gaseous TiCl4(NH3) was studied in PBE0-D3(BJ), where its closest Ti-Cl separation between the central atom and its ligands equals 2.197 Å, its maximum Ti-Cl distance between the central atom and its ligands equals 2.211 Å, its d(Ti-N), centre to ligand equals 2.273 Å, its partial charge on the central Ti from IAO population analysis equals 1.22 e and its atoms-in-molecules (AIM) charge of the central Ti atom equals 2.12 e.

the CsCl-type NiAl(110) / Al-terminated θ-CuAl2(110) junction (listed from the bottom up, matched at 7:4 surface cells, strained by up to 2.6%, close-packed rows parallel) was studied in LAK + Landauer transport (remark: the same calculation in r2SCAN missed its lab check on sharp joins of pure metals; an idealized interface; may not be converged; a lower structure may exist), where its area-normalized resistance equals 0.988 fΩ m², its average interface reflection coefficient for electrons coming from the NiAl below equals 52.8 %, its average reflection probability of electrons arriving from the overlying CuAl2 equals 43.2 % and its Landauer conductance divided by cross-sectional area equals 0.4859 ×10¹⁵ S/m².

Within r2SCAN-D4//ωB97X-D3(BJ), the gas-phase dissociation Nb(OEt)2 → Nb(OEt) + OEt (remark: not checked against measurements; a structure keeps a stray imaginary mode) is found to have a D_0 of 4.91 eV.

Substitutional Ge on the Al site next to an O vacancy in α-Al2O3 (R-3c) (charge 0, spin 1/2, about C1 symmetry, nucleus: Ge with 3 O at 1.95 to 2.20 Å, part of the defect and with the most spin) was studied in PBEsol on HSE06 geometries, where its e²qQ/h of ⁷³Ge equals 52.1 MHz and its Voronoi spin population of the atom equals 0.257 electrons.

the reaction Mo(PhEt)2* → Mo(cyclo[C(CHCH3)CHCHCHCHCH])(PhEt)* + H* on Mo(110) precovered with 4.6 CN per nm² (1.75 nm² cell, PhEt: ethylbenzene) was studied in RPBE//rev-vdW-DF2, where its reverse E_a relative to isolated adsorbed products equals 0.19 eV.

The removal of one surface atom as H2O(g) on initially bare α-MoO3(010), after adsorbing 1.5 HF per nm² (1.29 nm² cell) was studied in HSE06//r2SCAN+rVV10 (remark: not checked against measurements; an upper bound; the slab may be too thin), where its minimum removal energy over the sites sampled, any ligands coming from the surface equals 1.54 eV.

the gas-phase dissociative ionization e⁻ + ZnMe(SMe) → ZnMe + SMe⁺ + 2 e⁻ was studied in r2SCAN-D4//ωB97X-D3(BJ) (remark: not checked against measurements), where its thermodynamic threshold energy at 0 K equals 12.38 eV.

gadolinium-doped tetragonal ZrO2 (space group P42/nmc) with Gd on 6.25% of its cation sites and compensating vacancies on 1.56% of its O sites (clamped to the polar phase's (001) plane at +1% biaxial strain, in its own lowest orientation, one quasi-random Zr30Gd2O63 cell) was studied in r²SCAN (remark: the same calculation in r2SCAN+rVV10 missed its lab check; the tetragonal cell is distorted, and is tetragonal only on average; functionals disagree widely), where its mean static dielectric constant at fixed strain equals 42.4, its out-of-plane static permittivity at fixed strain, fourfold axis in plane equals 43.8, its smallest principal component of the clamped static dielectric tensor equals 19.0, its intermediate principal static κ at fixed strain equals 36.2 and its largest principal static ε_r at constant strain equals 71.9.

the gas-phase ligand exchange TiBr4 + AlH3 → TiHBr3 + AlH2Br was studied in collision-limit rate theory on CCSD(T)//ωB97X-D3(BJ) (remark: not checked against measurements; no saddle was found, and the real rate may be far lower), where its log10 of an upper bound on the high-pressure-limit rate coefficient in cm³ molecule⁻¹ s⁻¹ at 100 °C equals -10.1, its log10 of an upper bound on the high-pressure-limit rate coefficient in cm³ molecule⁻¹ s⁻¹ at 200 °C equals -9.7, its log10 of an upper bound on the high-pressure-limit rate coefficient in cm³ molecule⁻¹ s⁻¹ at 300 °C equals -9.5 and its log10 of an upper bound on the high-pressure-limit rate coefficient in cm³ molecule⁻¹ s⁻¹ at 400 °C equals -9.4.

Within ωB97M-V//ωB97X-D3(BJ), gaseous HfF4(SMe2) (name: (dimethyl sulfide)tetrafluorohafnium) (remark: not checked against measurements) is found to have a vertical ionisation energy (VIE) of 10.32 eV, an IP_ad (cation is a complex of weakly interacting fragments) of 9.07 eV and an AEA (anion consists of loosely bound fragments) of 0.67 eV.

Within r2SCAN-D4//ωB97X-D3(BJ), the dipolar dissociation (DD) channel e⁻ + HfH3(SH) → [SH]⁻ + [HfH3]⁺ + e⁻ (gas phase) (remark: not checked against measurements) is found to have a thermodynamic threshold energy at 0 K of 9.53 eV.

A surface As atom (bonded to S and 2 Ga; level with the surface's top heavy atom; one of 4 alike) of GaAs(100)-(2×2), ending in As-S pairs was studied in r2SCAN ΔSCF on r2SCAN+rVV10 geometries (remark: its lab check passed, but had no case like this), where its As 3d5/2 binding energy shift relative to the substrate peak equals 0.38 eV, its initial-state As 3d5/2 chemical shift referenced to the substrate signal equals 0.27 eV and its final-state relaxation term in BE(As 3d5/2) − BE(substrate As 3d5/2) equals 0.11 eV.